## Mg(SH)Cl (P6₃mc)
HSE06 results
calculated energy gap: 4.83 eV

## Ca₇Ce₈Re₈AgH₄₈ (F-43m)
r2SCAN results
formation energy: -0.56 eV/atom

## CdSb2O6 (P42/mnm), (100) surface
r2SCAN results
surface energy σ: 1.06 J/m2

## CdAlSbTe (R3m)
r2SCAN results
formation energy E_f of the most favorable swap defect between two different elements: 0.32 eV